Calculated properties

## zinc-blende SiGe, (110)-oriented surface, 9.9 Å film with H-terminated surfaces
HSE06@PBE results
calculated Eg (direct): 1.704 eV

## orthorhombic MgZnO2 in #26, neutral Mg vacancy defect (v_Mg), 32 atoms per supercell
PBE results
average displacement of first-nearest-neighbor atoms away from the defect site: 0.254 Å
maximum host-atom displacement Δr_max: 0.395 Å

## monoclinic ScCu2InO4 in #12
HSEsol results
calculated Eg (direct): 2.675 eV

## CdHg2Te3 in C2, Ga substituting for Hg, 1 in 8
PBEsol results
remark: doubtful: it includes the strain energy of another functional's geometry
substitution energy E_sub: 0.10 eV